Computed values

When the (100) surface plane of Pt₈Ge [No. 139] (film 8.3 angstroms in thickness) is calculated with DFT-HSE06, the DOS within ~0.2 eV of EF is 0.738 states/eV per atom.
We ran DFT-HSE06 on the (0001) surface plane of La₂Pd₆B [No. 164] (film 10.6 angstroms in thickness) and found that its DOS within ~0.2 eV of EF is 0.211 states/eV per atom.
When the (10-10) surface plane of V₃Mo₃Si₂ [No. 155] (film 5.8 angstroms in thickness) is calculated with DFT-r2SCAN, the DOS within ~0.2 eV of EF is 0.981 states/eV per atom.
When the (11-20) surface plane of Hf₂CoCuGe₂ [No. 156] (film 8.1 angstroms in thickness) is calculated with AM05, the DOS within ~0.2 eV of EF is 0.582 states/eV per atom.
We ran DFT (LDA) on the (100) surface plane of Zr₄NiGe [No. 97] (film 6.5 angstroms in thickness) and found that its DOS within ~0.2 eV of EF is 1.210 states/eV per atom.
When the (001) surface plane of TaAsTe [No. 71] (film 19.3 angstroms in thickness) is calculated with MS0, the DOS within ~0.2 eV of EF is 0.579 states/eV per atom.
We ran HISS+SOC on MgNi2Ga [P4/mmm] and found that its DOS within ~0.2 eV of EF is 0.347 states/eV per atom and its mean Fermi velocity ⟨vF⟩ is 7.384 10⁵ m/s.
We ran DFT-HSE06 on the (10-10) surface plane of Fe₃As [No. 194] (film 4.3 angstroms in thickness) and found that its DOS within ~0.2 eV of EF is 0.304 states/eV per atom, its spin polarisation near the Fermi level is 12.19 % and its maximum spin magnetic moment on a single atom is 2.992 μ_B.
When the (100) surface plane of Pt₈Ag [No. 139] (film 20.2 angstroms in thickness) is calculated with HLE17, the DOS within ~0.2 eV of EF is 1.285 states/eV per atom.
We ran DFT-PBEsol on a (001) surface slab of CuSn₂ (t ≈ 12 Å, outermost Sn atoms replaced with Al) (remark: doubtful) and found that its DOS within ~0.2 eV of EF is 0.500 states/eV per atom.
When the (100) surface plane of CaNi₂In₂ [No. 139] (film 6.5 angstroms in thickness) is calculated with DFT-PBEsol, the DOS within ~0.2 eV of EF is 0.615 states/eV per atom.
When the (10-10) surface plane of MnNiSe₂ [No. 164] (film 12.6 angstroms in thickness) is calculated with r2SCAN+rVV10, the DOS within ~0.2 eV of EF is 0.633 states/eV per atom, the spin polarisation near the Fermi level is -17.51 % and the maximum spin magnetic moment on a single atom is 4.547 μ_B.
When the (11-20) surface plane of Cu₆InSn [No. 187] (film 8.1 angstroms in thickness) is calculated with DFT-PBEsol (remark: doubtful), the DOS within ~0.2 eV of EF is 0.330 states/eV per atom.
When the (100) surface plane of TiPdAu₂ [No. 59] (film 4.7 angstroms in thickness) is calculated with WC, the DOS within ~0.2 eV of EF is 0.663 states/eV per atom.
We ran OFR2 on NbRh [No. 10] and found that its DOS within ~0.2 eV of EF is 0.988 states/eV per atom.
We ran DFT-PBEsol on the (100) surface plane of Fe₂Pd₆Ag [No. 12] (film 8.1 angstroms in thickness) and found that its DOS within ~0.2 eV of EF is 0.732 states/eV per atom, its spin polarisation near the Fermi level is -40.20 % and its maximum spin magnetic moment on a single atom is 3.212 μ_B.
We ran DFT-HSE06 on a (101) surface slab of tantalum diarsenide (t ≈ 10 Å, outermost As atoms replaced with P) and found that its DOS within ~0.2 eV of EF is 0.353 states/eV per atom.
We ran DFT-PBEsol on the (11-20) surface of MgVN2 [R-3m] (7.2 Å film) and found that its DOS within ~0.2 eV of EF is 0.359 states/eV per atom, its spin polarisation near the Fermi level is 10.27 % and its maximum spin magnetic moment on a single atom is 0.106 μ_B.
We ran DFT-PBEsol on the (11-20) surface plane of ScAl₂ [No. 191] (film 13.4 angstroms in thickness) and found that its DOS within ~0.2 eV of EF is 0.508 states/eV per atom.
When the (100) surface plane of CaNi₂Ga₂ [No. 129] (film 4.1 angstroms in thickness) is calculated with DFT-HSE06 (remark: doubtful), the DOS within ~0.2 eV of EF is 0.291 states/eV per atom.
When the (101) surface of Hf4NiSi [P4/mcc] (8.0 Å film) is calculated with DFT-r2SCAN, the DOS within ~0.2 eV of EF is 0.886 states/eV per atom.
We ran DFT (LDA) on FeCo₃Pd₂ [No. 156] and found that its DOS within ~0.2 eV of EF is 1.002 states/eV per atom, its spin polarisation near the Fermi level is -64.23 % and its maximum spin magnetic moment on a single atom is 2.608 μ_B.
We ran TM on the (001) surface plane of LaAu₄ [No. 139] (film 9.7 angstroms in thickness) and found that its DOS within ~0.2 eV of EF is 0.373 states/eV per atom.
When the (001) surface plane of NbGa [No. 141] (film 9.8 angstroms in thickness) is calculated with DFT-PBEsol, the DOS within ~0.2 eV of EF is 0.421 states/eV per atom.
When a (111) surface slab of Fr₂WBr₆ (~12 Å thick, indexed on the ordered crystal's axes, outermost Br replaced by I) is calculated with HSEsol, the DOS within ~0.2 eV of EF is 0.782 states/eV per atom.
When ZrNbGa [No. 139] is calculated with HSE12s, the DOS within ~0.2 eV of EF is 0.724 states/eV per atom.
When MgRh₃In₂ [No. 123] is calculated with TM, the DOS within ~0.2 eV of EF is 0.250 states/eV per atom.
When the (11-20) surface plane of BaSrPtGe [No. 160] (film 11.0 angstroms in thickness) is calculated with DFT-PBEsol, the DOS within ~0.2 eV of EF is 0.853 states/eV per atom.
We ran DFT-HSE06 on Ta₂NbSiC₄ [No. 156] and found that its DOS within ~0.2 eV of EF is 0.388 states/eV per atom.
We ran HSE12 on the (11-20) surface of La2Y3 [R-3m] (7.2 Å film) and found that its DOS within ~0.2 eV of EF is 1.043 states/eV per atom.
When the (001) surface plane of TiGa₂ [No. 141] (film 18.1 angstroms in thickness) is calculated with DFT-HSE06, the DOS within ~0.2 eV of EF is 0.278 states/eV per atom.
When the (110) surface plane of Zr₂Co₂Sn [No. 65] (film 3.7 angstroms in thickness) is calculated with DFT-HSE06 (remark: doubtful), the DOS within ~0.2 eV of EF is 0.587 states/eV per atom.